DFT results

We ran r2SCAN on an O atom (bonded to 2 In and 1 Ga; 3.94 Å from the defect) at interstitial H (charge -1; as a hydroxyl; nearest metals Zn at 2.5 Å, In at 2.8 Å, Ga at 2.9 Å, In at 2.9 Å and Ga at 3.5 Å) in amorphous InGaZnO4 of low density (4.75 g/cm³) (remark: not checked against measurements; a learned potential made the glass; it may ionize in a larger cell; metals trap two of the electrons, and in HSE06 such forms are almost never as stable as charge +1; includes a lasting rearrangement of the glass; without the cell's charged background, about 0.2 eV higher per unit of positive charge; with the core hole its sign may differ) and found that its initial-state O 1s binding energy relative to the average for oxygen in the defect-free film is -0.28 eV and its ΔEB(O 1s, initial state) with respect to the same site in the defect-free cell is -0.23 eV.